Calculated properties

Task: estimate the HISS result for C₆H₁₅N₃O₇ in P2₁, monoclinic.
Answer: theoretical energy band gap 6.25 eV

Q: What does SCAN give for rock-salt GaTe in Fm-3m (at 4 GPa)?
A: The DOS near EF (about ±0.2 eV) is 0.340 states/eV per atom and the average Fermi velocity is 13.24 10⁵ m/s.

Q: What does HSE06 give for Al₅CuMn₂ in Amm2, orthorhombic (remark: doubtful: it includes the strain energy of another functional's geometry)?
A: The enthalpy of formation is -0.03 eV per atom.

Task: estimate the PET-MAD-S 1.6 (machine-learned potential) result for Ag₃CuZn in Cm, monoclinic.
Answer: bulk elastic modulus 96 GPa